When VAuCu2Se4 [P-3m1, #164] is calculated with DFT-r2SCAN, the shear modulus is 17 GPa and the Young's modulus is 47 GPa.
When zinc titanium nitride [P-4m2, #115] is calculated with DFT-r2SCAN, the shear modulus is 65 GPa and the Young's modulus is 173 GPa.
We ran DFT-r2SCAN on V2AgLuTe4 [P21/m, #11] and found that its shear modulus is 27 GPa and its Young's modulus is 68 GPa.
When GaIn7Se8 [R3m, #160] is calculated with DFT-r2SCAN, the shear modulus is 12 GPa and the Young's modulus is 29 GPa.
When ScZr2N3F2 [Cmcm] is calculated with DFT-r2SCAN, the shear modulus is 56 GPa and the Young's modulus is 147 GPa.
When sodium aurate [C2/m, #12] is calculated with DFT-r2SCAN, the shear modulus is 32 GPa and the Young's modulus is 84 GPa.
We ran DFT-r2SCAN on VFe2Si [Fm-3m, #225] and found that its shear modulus is 131 GPa and its Young's modulus is 325 GPa.
When WC-type ZrSe [P-6m2, #187] is calculated with DFT-r2SCAN, the shear modulus is 77 GPa and the Young's modulus is 193 GPa.
We ran DFT-r2SCAN on Al2ZnSiAs4 [I-42m, #121] and found that its shear modulus is 46 GPa and its Young's modulus is 116 GPa.
When Be2ZnTe3 [Cmc21, #36] is calculated with DFT-r2SCAN, the shear modulus is 35 GPa and the Young's modulus is 88 GPa.
We ran r2SCAN+rVV10 on Sc2Se2S [R-3m, #166] and found that its shear modulus is 24 GPa and its Young's modulus is 59 GPa.
When Be2Ni3Si2 [R-3m, #166] is calculated with DFT-r2SCAN, the shear modulus is 106 GPa and the Young's modulus is 267 GPa.
We ran r2SCAN+U on RhCuO2 [P63/mmc, #194] and found that its shear modulus is 46 GPa and its Young's modulus is 127 GPa.
We ran DFT-r2SCAN on RuO2H [P21/c, #14] and found that its shear modulus is 96 GPa and its Young's modulus is 249 GPa.
When Sc10O6Se9 [P-1, #2] is calculated with r2SCAN+rVV10, the shear modulus is 55 GPa and the Young's modulus is 137 GPa.
When Ti9Sc3MgN14 [R3, #146] is calculated with DFT-r2SCAN, the shear modulus is 183 GPa and the Young's modulus is 439 GPa.
We ran DFT-PBEsol on Al4Pt2Li [R-3m, #166] and found that its shear modulus is 55 GPa and its Young's modulus is 144 GPa.
When BiNOF6 [P-1, #2] is calculated with r2SCAN+rVV10, the shear modulus is 9 GPa and the Young's modulus is 23 GPa.
When Cu2SrSi [R-3m, #166] is calculated with DFT-r2SCAN, the shear modulus is 37 GPa and the Young's modulus is 95 GPa.
When Hf4CuS8 [F-43m, #216] is calculated with r2SCAN+rVV10, the shear modulus is 36 GPa and the Young's modulus is 92 GPa.
We ran r2SCAN+rVV10 on CuLi2Sb [F-43m, #216] and found that its shear modulus is 41 GPa and its Young's modulus is 100 GPa.
We ran DFT-r2SCAN on thorium(IV) phosphide [I-43d, #220] and found that its shear modulus is 60 GPa and its Young's modulus is 153 GPa.
We ran r2SCAN+rVV10 on CdTlRbSe3 [C2, #5] and found that its shear modulus is 10 GPa and its Young's modulus is 26 GPa.
We ran DFT-PBEsol on ScGeSe [P4/nmm] and found that its shear modulus is 53 GPa and its Young's modulus is 132 GPa.